First-principles data

SnIn$_{4}$Ni$_{15}$ (P4/mmm, no. 123)
functional: MACE-MPA-0 (machine-learned potential)
E$_{form}$: -0.1 eV atom⁻¹

In$_{2}$Ti$_{6}$O (Fm$\bar{3}$m, no. 225)
functional: DFT-HSE06
remark: doubtful: it includes the strain energy of another functional's geometry
E$_{form}$: -0.8 eV atom⁻¹

Ag$_{4}$SiGeS$_{6}$ (Cm, no. 8)
functional: DFT-r2SCAN
E$_{form}$: -0.4 eV atom⁻¹

Zn$_{2}$Hg$_{3}$Mg$_{2}$Te$_{7}$ (Cm, no. 8)
functional: DFT (LDA)
remark: doubtful: it includes the strain energy of another functional's geometry
E$_{form}$: -0.4 eV atom⁻¹

PtPdRb$_{2}$O$_{4}$ (Amm2, no. 38)
functional: DFT-HSE06
remark: doubtful: it includes the strain energy of another functional's geometry
E$_{form}$: -0.8 eV atom⁻¹

PdNiSr$_{6}$Ca$_{2}$ (Amm2, no. 38)
functional: optB86b-vdW
remark: doubtful: it includes the strain energy of another functional's geometry
E$_{form}$: -0.1 eV atom⁻¹

V2GeO6 (C2/m)
functional: DFT-r2SCAN
E$_{form}$: -2.3 eV atom⁻¹

Pd6Ga8Al (R-3)
functional: DFT-HSE06
remark: doubtful: it includes the strain energy of another functional's geometry
E$_{form}$: -0.7 eV atom⁻¹

Pu$_{2}$O$_{3}$ (P$\bar{3}$m1, no. 164)
functional: DFT-r2SCAN
remark: doubtful: it includes the strain energy of another functional's geometry
E$_{form}$: -3.5 eV atom⁻¹
measured: formation enthalpy -1715.4 kJ/mol (beta)

Ti2Ni-type PtHf$_{2}$
functional: DFT-HSE06
remark: doubtful: it includes the strain energy of another functional's geometry
E$_{form}$: -0.9 eV atom⁻¹

Ti$_{2}$HfTe$_{6}$ (P$\bar{3}$1m, no. 162), 2D form, 1 layer
functional: PET-MAD-S 1.6 (machine-learned potential)
remark: doubtful: it includes the strain energy of another functional's geometry
E$_{form}$: -0.9 eV atom⁻¹

Co$_{3}$Y$_{2}$Ge (P6$_{3}$/mmc, no. 194)
functional: DFT-HSE06
remark: doubtful: it includes the strain energy of another functional's geometry
E$_{form}$: 0.0 eV atom⁻¹

LiYbPb (P-6m2)
functional: SOGGA
remark: doubtful: it includes the strain energy of another functional's geometry
E$_{form}$: -0.5 eV atom⁻¹

ZnCd$_{2}$NAs (P2$_{1}$/m, no. 11)
functional: PET-MAD-S 1.6 (machine-learned potential)
E$_{form}$: 0.1 eV atom⁻¹

SrMg2SnSi (I4mm)
functional: r²SCAN+D3(BJ)-ATM+SOC
E$_{form}$: -0.4 eV atom⁻¹

CoRh$_{8}$ (I4/mmm, no. 139)
functional: DFT-HSE06
remark: not the ground state; doubtful: it includes the strain energy of another functional's geometry
E$_{form}$: 0.0 eV atom⁻¹

Mg4Zn4S3O2SeTe2 (Pmm2)
functional: DFT-r2SCAN
E$_{form}$: -1.2 eV atom⁻¹

Ca4AlGa3As4O4 (Cm)
functional: DFT-r2SCAN
E$_{form}$: -1.9 eV atom⁻¹

Rb2CdF4 (I4/mmm)
functional: DFT-HSE06
E$_{form}$: -2.6 eV atom⁻¹

Na6LaLuAs4 (C2/m)
functional: DFT-PBEsol
E$_{form}$: -0.6 eV atom⁻¹

Zn$_{5}$AuNi$_{6}$ (P2/m, no. 10)
functional: MACE-MPA-0 (machine-learned potential)
E$_{form}$: -0.2 eV atom⁻¹

Ga$_{3}$AlTe$_{2}$SSe (Cm, no. 8)
functional: rev-vdW-DF2
E$_{form}$: -0.5 eV atom⁻¹

Cd2Hg2ZnS5 (Cm)
functional: optB88-vdW
remark: doubtful: it includes the strain energy of another functional's geometry
E$_{form}$: -0.6 eV atom⁻¹

Ga$_{3}$AlFe$_{6}$Re$_{6}$ (Fmm2, no. 42)
functional: DFT-PBEsol
E$_{form}$: 0.1 eV atom⁻¹